Pd4Cu3Sn2 in C2/m, neutral Pd vacancy (next to 4 Cu, 4 Pd and 4 Sn), 36-atom cell, from the pure elements
functional: SevenNet-0 (machine-learned potential)
E<sub>form</sub>: 0.86 eV

Ca<sub>2</sub>Rh<sub>3</sub>Zn in R-3m, rhombohedral, Rh<sub>Zn</sub><sup>0</sup>, 24-atom cell, chemical potentials of the pure elements
functional: r2SCAN+D3(BJ)-ATM
E<sub>form</sub>: 0.09 eV

AgCu<sub>3</sub>Zn<sub>4</sub> in P4/mmm, tetragonal, Zn<sub>Cu</sub><sup>0</sup> (site 3 of 3), 32-atom cell, chemical potentials of the pure elements
functional: LDA
remark: doubtful: it includes the strain energy of another functional's geometry
E<sub>form</sub>: 0.07 eV

C<sub>2</sub>HgIKN<sub>2</sub> in Cmcm, orthorhombic, I<sub>Hg</sub><sup>0</sup>, 28-atom cell, chemical potentials of the pure elements
functional: r2SCAN+rVV10
E<sub>form</sub>: 2.26 eV

TiPtS3Se in Cm, neutral S vacancy (site 1 of 3), 36-atom cell, from the pure elements
functional: r2SCAN+D3(BJ)
E<sub>form</sub>: 1.61 eV

Ti4Ni2P3 in Amm2, neutral Ti vacancy (site 2 of 3), 36-atom cell, from the pure elements
functional: PET-MAD-S 1.6 (machine-learned potential)
E<sub>form</sub>: 1.82 eV

WPt9Cu2 in P4/mmm, neutral Pt vacancy (site 1 of 4), 48-atom cell, from the pure elements
functional: r2SCAN+SOC
remark: doubtful: it includes the strain energy of another functional's geometry
E<sub>form</sub>: 1.16 eV

AuCu<sub>2</sub>Pt<sub>9</sub> in P4/mmm, tetragonal, V<sub>Pt</sub><sup>0</sup> (site 1 of 4), 48-atom cell, chemical potentials of the pure elements
functional: r2SCAN
E<sub>form</sub>: 0.59 eV

ScSnZn in Pnma, orthorhombic, Zn<sub>Sn</sub><sup>0</sup>, 24-atom cell, chemical potentials of the pure elements
functional: LDA
remark: doubtful: it includes the strain energy of another functional's geometry
E<sub>form</sub>: 0.42 eV

O<sub>7</sub>Si<sub>2</sub>VZr in C2, monoclinic, Zr<sub>i</sub><sup>0</sup>, 33-atom cell, chemical potentials of the pure elements
functional: SCAN+rVV10
remark: doubtful: it includes the strain energy of another functional's geometry
E<sub>form</sub>: 4.01 eV

GaTi<sub>3</sub> in Pm-3n, cubic, H<sub>i</sub><sup>0</sup>, in the gallium-rich limit, using a cell of 32 atoms
functional: vdW-DF3-opt2
remark: doubtful: it includes the strain energy of another functional's geometry
E<sub>form</sub>: -0.52 eV

CaSiZn in P6<sub>3</sub>/mmc, hexagonal, V<sub>Zn</sub><sup>0</sup>, 24-atom cell, chemical potentials of the pure elements
functional: HSE06
remark: doubtful: it includes the strain energy of another functional's geometry
E<sub>form</sub>: 1.76 eV

Ga<sub>2</sub>Ir<sub>2</sub>Ta<sub>2</sub>Zr in R-3m, rhombohedral, Ir<sub>Ta</sub><sup>0</sup>, 28-atom cell, chemical potentials of the pure elements
functional: r2SCAN+SOC
E<sub>form</sub>: 0.21 eV

MoPd5 in Cmmm, neutral Pd-on-Mo antisite, 36-atom cell, Mo-rich
functional: PBEsol
E<sub>form</sub>: 0.04 eV

Cr<sub>4</sub>GeSe<sub>8</sub> in F-43m, cubic, Se<sub>i</sub><sup>0</sup>, 26-atom cell, chemical potentials of the pure elements
functional: LDA
remark: doubtful: it includes the strain energy of another functional's geometry
E<sub>form</sub>: 0.88 eV

C<sub>4</sub>Ta<sub>3</sub>Zr in I4/mmm, tetragonal, Zr<sub>Ta</sub><sup>0</sup> (site 2 of 2), 40-atom cell, chemical potentials of the pure elements
functional: PBEsol
E<sub>form</sub>: -0.70 eV